Calculations on monoclinic V<sub>5</sub>Au (space group P2/m) with PET-OMAD-S (machine-learned potential) yield a K<sub>0</sub> of 189 GPa.
Calculations on tetragonal ordered TaMo<sub>0.75</sub>W<sub>0.25</sub>N (space group I4mm) with r2SCAN yield a ΔH<sub>f</sub> of -0.88 eV per atom.
Calculations on an I<sub>i</sub><sup>×</sup> center in triclinic Y<sub>6</sub>RuI<sub>10</sub> (space group P-1) (calculated in a cell of 34 atoms) with LDA (remark: doubtful) yield a total spin magnetic moment of the cell of 0.027 μ_B and a largest atomic spin magnetic moment of 0.004 μ_B.
Experimentally, RuO2 (P42/mnm) has a work function of 4.9 eV. Calculations on monoclinic RuO<sub>2</sub>(0 0 1) (space group C2/m) (10.8-Å-thick slab) with vdW-DF-C09 yield a vacuum work function of 5.45 eV.
Calculations on HgAl2Se2 (space group C2/m) with PBE0+SOC yield an average volume per atom of 29.7 A^3/atom.
With r²SCAN0, we obtain for In substituting for Si in SiS2 (space group P21/c) (6.25% In) a calculated width of the largest electronic gap close to E<sub>F</sub> of 3.660 eV, a calculated occupied-unoccupied gap of 1.187 eV, a total spin magnetic moment of the cell of 1 μ_B and a largest atomic spin magnetic moment of 0.451 μ_B.
With r2SCAN, we obtain for tetragonal LaRuFeP<sub>2</sub>(1 0 0) (space group I-4m2) (3.9-Å-thick slab) a magnetization M of 0.46 μ_B/atom.
Calculations on orthorhombic SrAuAg(1 1 0) (space group Pnma) (7.9-Å-thick slab) with r2SCAN yield an average nearest-neighbor distance of 2.904 Å, a slab thickness between the outermost nuclei of 7.209 Å and a shortest interatomic contact of 2.736 Å.
Calculations on an Al<sub>B</sub> center in tetragonal LaIr<sub>4</sub>B<sub>4</sub> (space group P4<sub>2</sub>/n) (1-in-16 replacement) with r2SCAN yield a substitution energy E<sub>sub</sub> of 0.51 eV.
With r2SCAN, we obtain for a Lu<sub>Sr</sub> center in orthorhombic SrCaZnP<sub>2</sub> (space group Cmc2<sub>1</sub>) (1-in-6 replacement) a lattice constant a of 4.137 Å, a b-axis lattice constant of 15.95 Å, a unit-cell parameter c of 6.953 Å, a mean dopant-site bond length (CN = 5) of 2.882 Å and a relative change in mean atomic volume of -1.981 %.
With PBEsol, we obtain for orthorhombic La<sub>2</sub>IrRh<sub>3</sub>Ga<sub>4</sub> (space group C222) a density of states within about 0.4 eV of the Fermi energy of 0.501 states/eV per atom.
Calculations on a V<sub>As</sub><sup>×</sup> center (site 3 of 3) in monoclinic In<sub>4</sub>Ga<sub>2</sub>As<sub>3</sub>Sb<sub>3</sub> (space group Pm) (calculated in a cell of 24 atoms) with r2SCAN yield a density of states within about 0.4 eV of the Fermi energy of 0.151 states/eV per atom.
Calculations on monoclinic CdSn<sub>3</sub>O<sub>4</sub> (space group P2<sub>1</sub>/m) with HSE06 yield a calculated width of the largest electronic gap close to E<sub>F</sub> of 0.506 eV and a calculated occupied-unoccupied gap of 0.506 eV.
Calculations on tetragonal Sc<sub>3</sub>AlGe<sub>2</sub>Se<sub>2</sub> (space group I4/mmm) with PBEsol yield a density of states within about 0.4 eV of the Fermi energy of 0.312 states/eV per atom, a Hill shear modulus of 45.12 GPa, a polycrystalline Young's modulus (Hill) of 114.5 GPa, an excess enthalpy over a mechanical mixture of P4/mmm Sc<sub>2</sub>GeSe and P4/mmm Al<sub>2</sub>GeSe of 56.63 meV per atom, a ν<sub>H</sub> of 0.270 and an aggregate compressional wave velocity V<sub>P</sub> of 5.422 km s⁻¹.
With HSE06, we obtain for a Zn<sub>Ni</sub> center in tetragonal MoNi<sub>2</sub>Cu (space group P4/mmm) (1-in-16 replacement) a density of states within about 0.4 eV of the Fermi energy of 0.471 states/eV per atom.
Calculations on monoclinic Ba<sub>3</sub>Ga<sub>4</sub>Si<sub>2</sub>(1 1 0) (space group C2/m) (16.2-Å-thick slab) with r²SCAN+D3(BJ) yield a density of states within about 0.2 eV of the Fermi energy of 0.444 states/eV per atom.